A (11-20) slab of MgZnO2 (space group P3m1) (film 6.6 angstroms in thickness) was studied in PBE0@PBE, where its ionization potential equals 7.69 eV.
Within DFT (LDA), an atomically thin sheet of GeSb2Se2Te2 (space group R3m) (layer number N = 1) (remark: doubtful) is found to have an ionization potential of 5.95 eV.
Within DFT-PBEsol, a (0001) slab of indium sesquioxide (In2O3) (space group P3_121) (film 9.8 angstroms in thickness) is found to have a computed E_g^dir of 0.561 eV. When bulk In2O3 (cubic, Ia-3) is measured, the band gap is 2.8 eV (direct).
Within PBE+D3, a (001) slab of tetragonal gamma-lithium metaaluminate (film 4.7 angstroms in thickness) is found to have an E_vac − E_CBM of 2.63 eV.